First-principles data

intermetallic Fe3RhPt2 (P4/mmm)
functional: r2SCAN
average QTAIM atomic volume of Fe: 10.0 Å³
average QTAIM atomic volume of Rh: 16.0 Å³
average QTAIM atomic volume of Pt: 17.9 Å³

C3H6N2O (I41/a)
functional: r2SCAN+rVV10
average QTAIM atomic volume of C: 6.3 Å³
average QTAIM atomic volume of H: 4.9 Å³
average QTAIM atomic volume of O: 15.5 Å³
average QTAIM atomic volume of N: 14.0 Å³